Compound	Symmetry	System	experimental value	Method	Remark	Result
GaIr2TiLa (100) surface	I-4m2	d_slab = 4.1 Å	-	optB88-vdW	doubtful: it includes the strain energy of another functional's geometry	surface energy γ 1.78 J/m²
Ga3Al3P4As2	Cm	-	-	r²SCAN+D3(BJ)-ATM	-	calculated maximum gap around the Fermi energy 1.728 eV; calculated electronic gap between occupied and empty levels 1.728 eV
CdPb2O2Cl2	C2/m	ultrathin sheet, 1 monolayer	-	rev-vdW-DF2	-	energy of cleavage 0.34 J/m²
MnRuNiGa	F-43m	-	-	DFT (PBEsol)	-	V/N 12.5 A^3/atom
VHf4N4	I4/m	-	-	r²SCAN-L	-	calculated VBM–CBM gap 0.00 eV
AuRhNb6	Pm-3	palladium replacing gold, on 1 of 4 sublattice sites	-	PET-OMat-S (machine-learned potential)	-	substitutional energy -0.26 eV
CdSbO3	R3	neutral vacant cadmium site (site 2 of 2), 30-atom supercell	-	HSEsol	-	calculated maximum gap around the Fermi energy 0.662 eV; calculated electronic gap between occupied and empty levels 0.000 eV
infinite-layer CuSrO2	P4/mmm	nitrogen replacing oxygen, on 1 of 16 sublattice sites	-	DFT (PBEsol)	-	substitutional energy 4.39 eV
Sc5Sb3S	P63/mcm	-	-	HSE06 hybrid DFT	-	density of states within about 0.4 eV of the Fermi energy 0.524 states/eV per atom; arithmetic mean of the Voigt and Reuss shear moduli 56.59 GPa; VRH-averaged elastic modulus E 139.8 GPa; elastic stiffness constant C11 187.1 GPa; elastic stiffness constant C12 63.38 GPa; elastic stiffness constant C13 39.98 GPa
Ag2AsS3	Cm	tellurium replacing sulfur (next to 2 Ag and 2 As), on 1 of 15 sublattice sites	-	r2SCAN meta-GGA	-	density of states within about 0.4 eV of the Fermi energy 0.230 states/eV per atom
IrCoTa10	C2/m	-	-	TM	doubtful: it includes the strain energy of another functional's geometry	ΔE_mix vs. Cmmm Ta5Ir and Cmmm Ta5Co 3.225 meV per atom
Al4CN2O	I-42m	neutral nitrogen-on-carbon antisite defect, 40-atom supercell	-	HSE06 hybrid DFT	doubtful	cell spin magnetic moment 0.000 μ_B; largest single-site spin moment (m_max) 0.000 μ_B
InRhF6	C2/m	sheet, 1 layer	-	optB88-vdW	-	EA 5.96 eV
MgCu2SiSe4	Pmn21	W substituting for Si, 12.5% W	-	DFT (PBEsol)	-	cell spin magnetic moment 2 μ_B; largest single-site spin moment (m_max) 1.107 μ_B
Hf3WO8	P2	neutral O vacancy (site 1 of 4), 24-atom cell	-	r²SCAN+D3(BJ)-ATM	-	density of states within about 0.4 eV of the Fermi energy 0.312 states/eV per atom
In3Pd2	P-3m1	molybdenum replacing indium (11-fold site), on 1 of 18 sublattice sites	-	DFT (PBEsol)	-	density of states within about 0.4 eV of the Fermi energy 0.391 states/eV per atom; spin polarization P close to the Fermi level 2.81 %; cell spin magnetic moment 1.026 μ_B; largest single-site spin moment (m_max) 0.861 μ_B
Al7CuPt4	R3m	neutral oxygen interstitial, 48-atom simulation cell, with respect to the elemental phases	-	AM05	doubtful: it includes the strain energy of another functional's geometry	formation energy -1.47 eV
Y2La2Ge2O (100) surface	I4/mmm	d_slab = 6.8 Å	-	HSE06 hybrid DFT	-	density of states within about 0.2 eV of the Fermi energy 0.715 states/eV per atom
alpha-Ge3N4	-	sodium replacing germanium (site 2 of 2), on 1 of 12 sublattice sites	-	r2SCAN meta-GGA	-	cell spin magnetic moment 3 μ_B; largest single-site spin moment (m_max) 0.616 μ_B
SnZn2Ag2 (101) surface	P4/mbm	d_slab = 10.7 Å	-	HSE06 hybrid DFT	-	work function 4.13 eV
MgNi2Al	P4/mmm	(110) surface, 8.1 Å film	-	HSE06 hybrid DFT	-	density of states within about 0.2 eV of the Fermi energy 0.433 states/eV per atom
V2CS2	R-3m	bismuth replacing sulfur, on 1 of 14 sublattice sites	-	vdW-DF-cx	-	density of states within about 0.4 eV of the Fermi energy 0.414 states/eV per atom
VIr2	I41/amd	(001) surface, 17.3 Å film	-	optB88-vdW	doubtful: it includes the strain energy of another functional's geometry	surface energy γ 3.70 J/m²
BiSbTe3	Pmn21	ultrathin sheet, 1 monolayer	-	rVV10	-	EA 4.36 eV
tetragonal TiPbO3	P4mm	vanadium replacing titanium, on 1 of 8 sublattice sites	-	DFT (PBEsol)	-	cell spin magnetic moment 1 μ_B; largest single-site spin moment (m_max) 0.630 μ_B
GaN	P-6m2	-	GaN (P63mc): band gap 3.44 eV (direct)	DFT-LDA	-	calculated VBM–CBM gap 1.39 eV
ZnSc2Mg (110) surface	P4mm	d_slab = 11.1 Å	-	HSEsol	doubtful: it includes the strain energy of another functional's geometry	surface energy γ 1.15 J/m²
LuLiTe2	R-3m	-	-	r²SCAN+SOC	-	conduction-band effective mass 0.39 m_e
cubic antiperovskite Na3TeH	-	bismuth replacing tellurium, on 1 of 8 sublattice sites	-	r2SCAN meta-GGA	-	a-axis length 4.738 Å; mean dopant–neighbour distance over the 12 closest atoms 3.384 Å; relative change in volume per atom 1.003 %
Co3Mn4	R-3	chromium replacing manganese (next to 6 Co and 2 Mn), on 1 of 16 sublattice sites	-	r2SCAN meta-GGA	doubtful	density of states within about 0.4 eV of the Fermi energy 0.755 states/eV per atom; spin polarization P close to the Fermi level 33.91 %; cell spin magnetic moment 61.88 μ_B; largest single-site spin moment (m_max) 3.466 μ_B
GaInPSb	P3m1	-	-	PET-OMat-S (machine-learned potential)	-	V/N 28.4 A^3/atom
MoZnN2 (11-20) surface	P63/mmc	d_slab = 4.3 Å	-	DFT-LDA	doubtful: the gap is so narrow that the bands may be crossed or inverted	calculated VBM–CBM gap 0.02 eV